First-principles data

Task: estimate the HSE result for an Os dopant on an Al site (OsAl) in corundum (alumina) (charge 0, spin 1/2, about C3 symmetry, nucleus: Os with 6 O at 2.02 to 2.04 Å, part of the defect and with the most spin) (remark: transition-metal guests' couplings missed their lab check; much of the isotropic part may be the PAW potential's error; the PAW potential made test molecules' isotropic parts too large; the orbital term is left out, and may be large; the isotropic part lacks core polarization; in a test radical the isotropic part was over 25% off the all-electron value).
Answer: principal ¹⁸⁹Os hyperfine coupling constant (smallest in magnitude) -147 MHz, intermediate-magnitude principal value of the ¹⁸⁹Os hyperfine tensor -386 MHz and ¹⁸⁹Os A-tensor principal component (largest in magnitude) -386 MHz